First-principles data

clean TiN(100) surface, reaction InMe3 → C3H8In* + H* (by C-H scission, on the surface's metal atoms; InMe3 = trimethylindium) at a full inhibitor layer of butanethiol (bound by BuSH → C4H9S* + ½ H2; 5.6 per nm²), less one molecule per cell,, 1.78 nm² supercell; r2SCAN+rVV10 (remark: not checked against measurements; from a constrained structure, not a true saddle; its electronic state is in doubt; the reference layer relaxed to a lower form); activation energy Ea referenced to the adsorbed state 2.51 eV
amorphous HfO2 with 6.7 OH per nm², carrying the product of Mo(CO)6 → Mo(CO)5* + CO, reaction Mo(CO)5* + H2 → Mo(CO)4(H2)* + CO, 1.19 nm² cell; rev-vdW-DF2//r2SCAN+rVV10 (remark: not checked against measurements; one patch of a glass that a learned potential made; the ligand could probably leave far faster unaided); activation energy Ea referenced to the adsorbed state 1.27 eV; apparent barrier (transition state vs. separated reactants) 1.17 eV
methyl-terminated amorphous SiO2 with residual OH (2.8 Si-CH3 and 1.4 OH per nm²), a model of SiOCH, reaction Ru(acac)2(CO)2 → Ru(acac)2(CO)* + CO (Ru(acac)2(CO)2 = bis(acetylacetonato)dicarbonylruthenium) at a full inhibitor layer of acetic acid (bound by AcOH + OH* → C2H3O2* + H2O; 0.7 per nm²), 1.45 nm² supercell; ωB97M-V//r2SCAN+rVV10 (remark: not checked against measurements; crowded by its periodic images; one patch of a glass that a learned potential made; the slab may have a lower form); activation energy Ea referenced to the adsorbed state 1.74 eV